Computed values

Calculations on the SiH<sub>3</sub>Cl/Mo(110) adsorption system with rev-vdW-DF2 (remark: some starts fell apart, so it may be short-lived) yield a ΔZPVE on adsorption of -0.06 eV, a Bader net charge Q<sub>ads</sub> of -0.71 e, a work function change upon adsorption at one adsorbate per 1.12 nm² of 0.17 eV and a highest-frequency harmonic mode of the adsorbate of 1567 1/cm.